First-principles data

Task: estimate the SevenNet-l3i5 (machine-learned potential) result for Li2Lu (space group Fd-3m).
Answer: arithmetic mean of the Voigt and Reuss shear moduli 13.21 GPa, VRH-averaged elastic modulus E 34.56 GPa, elastic modulus C11 42.42 GPa, elastic modulus C12 23.77 GPa and elastic modulus C44 16.69 GPa

Q: What does GFN1-xTB (tight binding) give for 15R-SiC (+0.75% shear strain between [0001] and [11-20])?
A: The mh* (harmonic average over directions) is 0.917 m₀.
Experimentally, unstrained SiC (phase not stated) has a hole mass of 1 m_e.